Computed values

DFT (r2SCAN) run on zirconium vanadate (R-3, rhombohedral) finished: theoretical direct band gap = 2.98 eV [experiment: ZrV2O7 (Pa-3): optical gap = 2.05 eV (ceramic, 298 K, UV-vis absorption)]
DFT (r2SCAN) run on Cd5Rh8Sn3 (Pm-3m, cubic) finished: B0 = 168 GPa
DFT (r2SCAN) run on CsTlTa2S6 (P3m1) finished: E_form = -1.1 eV atom⁻¹
DFT (r2SCAN) run on GeInN4P (I-4, tetragonal) finished: crystallographic density Dx = 5.25 g cm⁻³, cohesive energy of the solid = 4.36 eV atom⁻¹
DFT (r2SCAN) run on TlTaB2O6 (Pmn21) finished: total magnetic moment per atom = 0.0 μ_B/atom
DFT (r2SCAN) run on Cd4OZr2 (P-3m1, trigonal) finished: B0 = 83 GPa
DFT (r2SCAN) run on F14Nb3 (C2/m, monoclinic) finished: total magnetic moment per atom = 0.0 μ_B/atom
DFT (PBE) run on inverse perovskite Ca3OSn, (1 1 0) slab, same orientation, cut at a different position finished: specific surface energy = 1.2 J/m2